When a Cl-for-C substitution complexed with antisite C on the Si sublattice in 4H-SiC (4H polytype, charge +2, spin 1/2, on the hexagonal site of Si and the quasi-cubic site of C, about Cs symmetry, nucleus: Cl with 3 Si at 2.22 to 2.27 Å and 1 C at 2.53 Å, part of the defect, 2.53 Å from the atom with the most spin) is calculated with HSE, the quadrupolar coupling constant CQ of chlorine-35 is 25.3 MHz, the asymmetry parameter of the electric-field-gradient (EFG) tensor is 0.08, the site spin magnetisation (Voronoi-cell integration) is 0.023 electrons, the s-projected spin magnetization within the atom's PAW sphere is 0.006 electrons, the p-orbital spin population in the atom's PAW sphere is 0.005 electrons and the atomic d spin population ρd (PAW sphere) is 0.003 electrons.

When Cl on O's site next to Ga on Al's site in α-Al2O3 (space group R-3c) (charge 0, spin 1/2, about C1 symmetry, nucleus: Cl with 3 Al at 2.13 to 2.23 Å and 1 Ga at 2.43 Å, part of the defect, 2.43 Å from the atom with the most spin) is calculated with HSE (remark: this charge is never the stable one; the sign means little, as η is near 1), the quadrupolar coupling constant CQ of chlorine-35 is 14.3 MHz and the asymmetry parameter of the electric-field-gradient (EFG) tensor is 0.94.

We ran HSE on Cl on O's site next to Sc on Zr's site in monoclinic ZrO2 (space group P21/c) (charge -1, spin 1/2, on the O site with 3 Zr at a mean 2.09 Å, about C1 symmetry, nucleus: Cl with 1 Sc at 2.40 Å, 2 Zr at 2.44 to 2.56 Å and 3 O at 2.69 to 2.74 Å, part of the defect, 2.44 Å from the atom with the most spin) and found that its quadrupolar coupling constant CQ of chlorine-35 is 9.59 MHz, its asymmetry parameter of the electric-field-gradient (EFG) tensor is 0.66, its site spin magnetisation (Voronoi-cell integration) is 0.013 electrons, its p-orbital spin population in the atom's PAW sphere is -0.002 electrons and its atomic d spin population ρd (PAW sphere) is 0.003 electrons.